DFT results

## amorphous Al2O3 with 7.2 OH per nm², surface O atom (bonded to Al, and to Hf of the adsorbate; level with the adsorbate-free surface's top heavy atom) beside reacted Hf(NEt2)4 (turned into C16H41HfN4 (with H from the slab, on O)), coverage 0.45 per nm²
PBEsol ΔSCF on r²SCAN+rVV10 geometries results
remark: its lab check passed, but had no case like this; one small patch, and a learned potential made the glass; the surface is metastable, as it has a lower form; other products may be lower
EB(O 1s) (adsorbate-free surface E_vac = 0, calibrated to one experimental line): 534.67 eV
oxygen 1s core-electron binding energy shift (ΔCEBE) from the same level in the substrate: -1.38 eV

## clean β-Ga₂O₃(010) slab, surface O atom (bonded to 2 Ga, and to Si of the adsorbate; level with the adsorbate-free surface's top heavy atom) beside reacted SiH2I2 (split into SiH2 (on O) and 2 × I (on Ga)), coverage 0.73 per nm²
r²SCAN ΔSCF on r²SCAN+rVV10 geometries results
remark: its lab check passed, but had no case like this; the surface is metastable, as it has a lower form; other products may be lower
EB(O 1s) (adsorbate-free surface E_vac = 0, calibrated to one experimental line): 537.87 eV
oxygen 1s core-electron binding energy shift (ΔCEBE) from the same level in the substrate: 1.53 eV
initial-state component of the O 1s binding energy shift with respect to the substrate line: 1.34 eV
final-state term of ΔEB(O 1s) relative to the substrate peak: 0.19 eV

## hydroxylated w-ZnO(0001) with a bridging OH coverage of 5.6 nm⁻², O atom (in C2H5OZn; bonded to C and Zn, and to Zn of the surface) of the adsorbed product of the step O-ZnEt* + H2O2 → O-Zn(OEt)* + H2O (earlier: ZnEt2 binds at O-H and loses Et as C2H6), coverage 0.92 per nm²
HSE06 ΔSCF on r²SCAN+rVV10 geometries results
remark: its lab check passed, but had no case like this; the slab has an unscreened polarization field; the slab's own field lowers the top's lines by roughly 0.2 eV against the substrate's; the product may have lower forms
EB(O 1s) (adsorbate-free surface E_vac = 0, calibrated to one experimental line): 534.10 eV
oxygen 1s core-electron binding energy shift (ΔCEBE) from the same level in the substrate: 0.98 eV

## α-quartz SiO₂(101̄0) with 7.6 vicinal OH/nm², surface O atom (bonded to H and Si, and to Hf of the adsorbate; donating an H bond to O; level with the adsorbate-free surface's top heavy atom) beside intact adsorbed HfCl4, coverage 0.76 per nm²
r²SCAN ΔSCF on r²SCAN+rVV10 geometries results
remark: its lab check passed, but had no case like this
EB(O 1s) (adsorbate-free surface E_vac = 0, calibrated to one experimental line): 538.79 eV
oxygen 1s core-electron binding energy shift (ΔCEBE) from the same level in the substrate: 0.68 eV
initial-state component of the O 1s binding energy shift with respect to the substrate line: 0.76 eV
final-state term of ΔEB(O 1s) relative to the substrate peak: -0.08 eV

## bare monoclinic HfO2(001), O atom (bonded to Ru, and to 2 Hf of the surface; one of 2 alike) of intact adsorbed RuO4, coverage 0.95 per nm²
PBEsol ΔSCF on r²SCAN+rVV10 geometries results
remark: its lab check passed, but had no case like this; the surface is metastable, as it has a lower form; a bond of the surface opens
EB(O 1s) (adsorbate-free surface E_vac = 0, calibrated to one experimental line): 536.63 eV
oxygen 1s core-electron binding energy shift (ΔCEBE) from the same level in the substrate: 0.45 eV

## O(2×2)/Ru(0001) surface with hcp-site O at 1/4 ML coverage, surface O atom (bonded to 3 Ru, and to Si of the adsorbate; 0.1 Å above the adsorbate-free surface's top heavy atom) beside intact adsorbed SiI4, coverage 0.99 per nm²
r²SCAN ΔSCF on r²SCAN+rVV10 geometries results
remark: its lab check passed, but had no case like this; at best metastable, as a reacted form is lower
O 1s core-level binding energy (CLBE, Fermi-level reference, aligned to one measured peak): 531.36 eV

## (0001) face of AlN with three quarters of its outermost aluminum atoms bound to OH and the remainder to H₂O, surface O atom (bonded to 2 H and Al; donating an H bond to F, donating an H bond to O; level with the adsorbate-free surface's top heavy atom) beside reacted HF (split into F (with no bond to the surface) and H (on O)), coverage 1.00 per nm²
PBEsol ΔSCF on r²SCAN+rVV10 geometries results
remark: its lab check passed, but had no case like this; the slab has an unscreened polarization field; the surface is metastable, as it has a lower form; the slab's own field lowers the top's lines by roughly 0.55 eV against the substrate's; other products may be lower
EB(O 1s) (adsorbate-free surface E_vac = 0, calibrated to one experimental line): 537.55 eV

## amorphous Si3N4 with 4.3 NH2 and 4.3 NH per nm², O atom (in a molecule with no bond to the surface; bonded to H and C; accepting an H bond from N, donating an H bond to N) of intact adsorbed MeOH, coverage 0.86 per nm²
r²SCAN ΔSCF on r²SCAN+rVV10 geometries results
remark: its lab check passed, but had no case like this; one small patch, and a learned potential made the glass; the surface is metastable, as it has a lower form
EB(O 1s) (adsorbate-free surface E_vac = 0, calibrated to one experimental line): 536.50 eV

## clean hexagonal La₂O₃(0001), surface O atom (bonded to H and 3 La; 0.5 Å above the adsorbate-free surface's top heavy atom) beside reacted EtSH (split into C2H5S (on La) and H (on O)), coverage 0.83 per nm²
PBEsol ΔSCF on r²SCAN+rVV10 geometries results
remark: its lab check passed, but had no case like this; other products may be lower; a little less sure, as it converged slowly
EB(O 1s) (adsorbate-free surface E_vac = 0, calibrated to one experimental line): 536.07 eV

## bare monoclinic ZrO2(-111), surface O atom (bonded to 3 Zr, and to Zr of the adsorbate; 0.4 Å below the adsorbate-free surface's top heavy atom) beside intact adsorbed Zr(NEtMe)4, coverage 0.75 per nm²
HSE06 ΔSCF on r²SCAN+rVV10 geometries results
remark: its lab check passed, but had no case like this
EB(O 1s) (adsorbate-free surface E_vac = 0, calibrated to one experimental line): 534.94 eV
oxygen 1s core-electron binding energy shift (ΔCEBE) from the same level in the substrate: -0.24 eV